Task: estimate the r2SCAN meta-GGA result for tetragonal Ag2 Mn1 Pt5 (space group I4/mmm).
Answer: real part of the dielectric function at 633 nm -10 and imaginary part of the dielectric function at 633 nm 23